First-principles data

## ordered Mg0.5Cd0.25Zn0.25O (space group I-42m), (100) surface, 11.8 Å thick layer
HSE06 hybrid DFT results
EA: 5.9 eV

## dithallium triselenide (space group C2/c), (010) surface, 12.6 Å thick layer
GAM results
VBM depth below vacuum: 4.4 eV

## Ir2Co2PtAl5 (space group P-1), Pb substituting for Al (next to 6 Al, 3 Co, 4 Ir and 1 Pt), 1 in 15
DFT (PBEsol) results
density of states within about 0.4 eV of the Fermi energy: 0.356 states/eV per atom

## Ta3S5 (space group P1), As substituting for S (site 7 of 10), 1 in 20
SOGGA results
energy of substitution: 2.1 eV

## NbCuSn (space group Pnma), (001) surface, 11.8 Å thick layer
DFT (PBEsol) results
density of states within about 0.2 eV of the Fermi energy: 0.554 states/eV per atom

## AgIn5 (space group Cmmm), (010) surface, 13.1 Å thick layer
HSE06 hybrid DFT results
vacuum work function: 4.2 eV

## Cs2Ca2H2Cl3F (space group Fmmm)
MS0 results
heat of formation: -2.0 eV/atom

## HfTi2N3 (space group P4/nmm), sulfur on the nitrogen site (next to 6 Ti), substituted fraction x = 1/24
HSE06 hybrid DFT results
density of states within about 0.4 eV of the Fermi energy: 0.305 states/eV per atom

## TiTaNiAu (space group P4mm)
DFT (PBEsol) results
minimum optical phonon frequency ω_min at the Γ point (imaginary modes negative): 110.7 cm⁻¹

## hexagonal zirconium(II) oxide (space group P-62m), platinum on the zirconium site (3-fold site), 16.7% Pt-doped
DFT-LDA results
density of states within about 0.4 eV of the Fermi energy: 0.416 states/eV per atom

## trinickel phosphide, film with its surfaces parallel to the (001) planes, ca. 10 Å thick, outermost nickel exchanged for platinum
r2SCAN meta-GGA results
density of states within about 0.2 eV of the Fermi energy: 0.464 states/eV per atom

## ScAgSe2 (space group P-3m1), (10-10) surface, 10.0 Å thick layer
DFT-LDA results
EA: 4.9 eV

## Ti2Pt3Zn2 (space group R-3m), (0001) surface, 6.6 Å film
optPBE-vdW results
vacuum work function: 4.6 eV

## ordered NaNbSe1.5S0.5 (space group P3m1)
PBEsol+DMFT results
long-time d-shell moment in the paramagnet (maximum over sites): 0.032 μ_B
largest instantaneous d-shell magnetic moment: 1.688 μ_B

## La3GaO (space group C2/m)
SOGGA results
density of states within about 0.2 eV of the Fermi energy: 0.918 states/eV per atom

## Pd2AuCu2 (space group C2/m), (001) surface, 8.6 Å thick layer
WC results
vacuum work function: 4.7 eV

## EuSeO3Cl (space group Pnma), neutral oxygen monovacancy (2-fold site), vs. pure elements, 24 atoms/cell
DFT (PBEsol) results
E_f: 1.7 eV

## ordered BiPTe0.5S0.5 (space group Pmn21)
DFT-LDA results
remark: doubtful: it includes the strain energy of another functional's geometry
ΔH_mix relative to BiPTe (Pnma) and BiPS (Pnma): 18.60 meV atom⁻¹

## Cs2KMoBrCl5 (space group I4mm)
r2SCAN meta-GGA results
maximum local spin moment: 2.499 μ_B
ΔH_mix relative to Cs2KMoBr6 (Fm-3m) and Cs2KMoCl6 (Fm-3m): 1.954 meV atom⁻¹

## NiAu4Cu5 (space group P4/mmm)
AM05 results
remark: doubtful: it includes the strain energy of another functional's geometry
heat of formation: 0.0 eV/atom

## magnesium orthogermanate (space group Pbam)
MS-PBEl results
computed lowest direct bandgap: 3.804 eV
experimental value: Mg2GeO4 (spinel, Fd-3m): optical gap = 5.1 eV (film, spectroscopic ellipsometry)

## Cu2MnZrS4 (space group Fmm2), magnesium on the copper site, substituted fraction x = 1/8
DD-r2SCANH results
computed energy gap between occupied and unoccupied states: 0.844 eV
net spin magnetisation per cell: 1 μ_B
maximum local spin moment: 4.239 μ_B

## ordered CaNi2Al1.5Ga0.5 (space group C222)
MACE-MPA-0 (machine-learned potential) results
ΔH_mix relative to CaNi2Ga2 (I4/mmm) and CaNi2Al2 (I4/mmm): 1.110 meV atom⁻¹

## Ag3In (space group C2/m), germanium on the indium site, substituted fraction x = 1/8
r2SCAN+SOC results
density of states within about 0.4 eV of the Fermi energy: 0.299 states/eV per atom